DFT results

ordered Ge₀.₁Si₀.₉ (#160)
functional: DFT (PBE)
hole eff. mass (directional harmonic avg.): 0.208 m_e

ordered Ge₀.₅Sn₀.₅O₂ (#186)
functional: DFT (PBEsol)
remark: doubtful
hole eff. mass (directional harmonic avg.): 2.868 m_e

ordered Hf₀.₅Zr₀.₅O₂ (#7), (001) biaxial strain, ε = -0.8%
functional: DFT (PBEsol)
hole eff. mass (directional harmonic avg.): 1.947 m_e
strain energy per atom: 2.039 meV/atom
⟨σ_∥⟩ (tension positive): -3.361 GPa

ordered Ga₀.₃₇₅Al₀.₆₂₅As (#156)
functional: r2SCAN meta-GGA
hole eff. mass (directional harmonic avg.): 0.248 m_e